Compound & Space group & Case & Method & Remark & Conduction band minimum below the vacuum level [eV] & experiment \\
\hline
InGa3AlP5 & R3m & (11-20) surface, 3.9 Å film & HSE06 & - & 3.43 & - \\
PbSnO2 & - & nanosheet & PBE & - & 2.15 & - \\
HfGeO4(1 0 0) surface & Cmmm, orthorhombic & 13.1-Å-thick slab & HSE06@PBE & - & 6.26 & - \\
CdZnS2 & P3m1 & (11-20) surface, 5.9 Å film & PBEsol & - & 3.84 & - \\
zinc-blende AlP(1 1 0) surface & F-43m, cubic & 11.7-Å-thick slab & HSE06@PBE & - & 4.18 & - \\
Ga2InAs3(0 1 0) surface & Imm2, orthorhombic & 6.2-Å-thick slab & PBE+D3 & - & 4.72 & - \\
stishovite (SiO2) & P4_2/mnm, tetragonal & (1 0 0)-oriented surface, 14.7-Å-thick slab & LAK & - & 3.60 & SiO2 (amorphous): electron affinity = 0.9 eV (300 K, approximate) \\
Al2InN3(11-20) surface & P3m1, trigonal & 4.9-Å-thick slab & r2SCAN & - & 4.00 & - \\
Bi2Sb2Se3Te3 & - & neutral Te-on-Se antisite (next to 1 Bi and 2 Sb) in a sheet, 20-atom cell & PBE & doubtful & 4.74 & - \\
HgCdSeTe(11-20) surface & P3m1, trigonal & 6.7-Å-thick slab & PBE & - & 4.07 & - \\
SiGe(1 0 0) surface & Pmma, orthorhombic & 7.9 Å film with H-terminated surfaces & revPBE & - & 3.23 & - \\
B1 BaO(0 0 1) surface & - & 16.8-Å-thick slab & HSE06@PBE & - & 0.91 & BaO (Fm-3m): electron affinity = 0.57 eV \\